{"compound": "VPb2", "space_group": "P6222, hexagonal", "method": "r2SCAN+rVV10", "remark": "not the ground state", "net moment [μB per atom]": 1.1}
{"compound": "CeZnGe", "space_group": "P63/mmc, hexagonal", "method": "PBEsol+SOC", "net moment [μB per atom]": 0.2}
{"compound": "Mn2IrNi3Ga2", "space_group": "P-4m2", "method": "BEEF-vdW", "net moment [μB per atom]": 1.0}
{"compound": "Mg2MnSe3", "space_group": "Imm2, orthorhombic", "system": "spins 120° spiral", "method": "DFT-LDA", "net moment [μB per atom]": 0.0}
{"compound": "Fe3Pd4", "space_group": "C2/m, monoclinic", "method": "BEEF-vdW", "net moment [μB per atom]": 1.4}
{"compound": "NaLi2MoO4", "space_group": "I-42m, tetragonal", "method": "HSE06 hybrid DFT", "net moment [μB per atom]": 0.1}
{"compound": "Ti4CoCu", "space_group": "P4/mmm, tetragonal", "system": "+1% biaxial strain in the (110) plane, other dimensions held", "method": "SCAN+rVV10", "net moment [μB per atom]": 0.1}
{"compound": "manganese sesquioxide", "space_group": "Ia-3, cubic", "method": "PBEsol+SOC", "net moment [μB per atom]": 1.6}